Computed values

| Formula | Space group | Method | Remark | Result |
|---|---|---|---|---|
| delafossite PtCoO2(0001) on a trigonal Sb2Te(0001) substrate | - | r²SCAN+rVV10 | - | work of separation 3.40 J/m²; shortest distance across 2.49 Å; contact potential 0.887 eV |
| Pm-3m ScPt3(100) on I4/mmm Y2BiO2(001) | - | r²SCAN+rVV10 | - | work of separation 3.76 J/m²; shortest distance across 3.04 Å; contact potential 1.18 eV |
| Fm-3m Au(111) on Fm-3m CaSe(100), fit 2 | - | r²SCAN+rVV10 | this method failed a lab check: work of separation | work of separation 0.883 J/m² |
| UFeAs2 | P4/nmm | r2SCAN | - | energy given off on taking up solid Mg 1.08 eV per Mg atom; mass that the first step takes up as Mg 7.6 % |
| cubic germanium(110) on a tetragonal PZT 50/50 (110) [perovskite (100)] substrate, coincidence cell 3 | - | r²SCAN+rVV10 | - | work of separation 0.842 J/m²; shortest distance across 1.84 Å; interface dipole 1.36 eV |
| 3C-Ag(111)/rhombohedral IGZO(11-20) stack | - | r²SCAN+rVV10 with HSE06 band edges | this method failed a lab check: a barrier's change between two metals on one substrate | electron barrier 0.525 eV; hole barrier 2.46 eV |
| rutile-type iridium oxide (101) on a trigonal SrGeTeO6(11-20) substrate | - | r²SCAN+rVV10 | this method failed a lab check: work of separation | work of separation 1.64 J/m² |
| hexagonal tungsten mononitride (0001) on a tetragonal magnesium fluoride (100) substrate | - | r²SCAN+rVV10 | - | shortest distance across 2.04 Å; interface dipole 0.149 eV |
| face-centered cubic rhodium(100) on an orthorhombic nickel monosilicide (001) substrate | - | r²SCAN+rVV10 | - | work of separation 5.07 J/m²; shortest distance across 2.24 Å; contact potential 0.559 eV |
| cation-ordered rock-salt lithium orthoniobate (100)/cubic iridium triphosphide (100) | - | r²SCAN+rVV10 with HSE06 band edges | - | valence offset (film less substrate) -3.61 eV; conduction offset (film less substrate) 1.18 eV |
| cubic Co2MnSi(110)/orthorhombic La3TaO7(001) stack | - | r²SCAN+rVV10 with HSE06 band edges | this method failed a lab check: a barrier's change between two metals on one substrate | electron barrier 1.74 eV; hole barrier 3.19 eV |
| Rh(111) on CaMoO4(001) (scheelite structure) | - | r²SCAN+rVV10 | - | spacing 1.98 Å |
| Y12Mn5C15 | P-62m | r2SCAN | - | volume 15 Å³ per atom |
| fcc copper(110) on a rhombohedral KHoS2(10-14) substrate, coincidence cell 2 | - | r²SCAN+rVV10 | this method failed a lab check: work of separation | work of separation 1.05 J/m² |
| orthorhombic germanium monosulfide (100) on an orthorhombic iron diselenide (001) substrate | - | r²SCAN+rVV10 | - | work of separation 0.450 J/m²; shortest distance across 2.69 Å; interface dipole -0.348 eV |
| amorphous SiO2/HfO2 with an oxide layer of Te | - | r2SCAN | a learned potential made the glass | threshold shift -0.907 V; added thickness 3.68 Å; energy per cation from its crystalline oxide -0.143 eV |